Computed values

the gas-phase dissociative ionization e⁻ + Nb(O)HEt2 → Nb(O)Et2 + H⁺ + 2 e⁻ by CCSD(T)//ωB97X-D3(BJ) (remark: not checked against measurements; some of this molecule's thresholds have a large triples correction) => thermodynamic threshold (T = 0 K) 16.68 eV
gas-phase ion-pair formation e⁻ + Ti(CH2tBu)Cl3 → Ti(CH2tBu)Cl2⁺ (rearranged) + Cl⁻ + e⁻ by r2SCAN-D4//ωB97X-D3(BJ) (remark: not checked against measurements) => thermodynamic threshold (T = 0 K) 7.63 eV
gas-phase ion-pair formation e⁻ + MgCp(tBu) → Mg(tBu)⁺ + Cp⁻ + e⁻ by PBE0-D3(BJ)//ωB97X-D3(BJ) (remark: not checked against measurements) => thermodynamic threshold (T = 0 K) 7.95 eV
gas-phase dissociative ionization e⁻ + GeCl3(SMe) → GeCl3 + SMe⁺ (rearranged) + 2 e⁻ by CCSD(T)//ωB97X-D3(BJ) (remark: not checked against measurements) => thermodynamic threshold (T = 0 K) 11.01 eV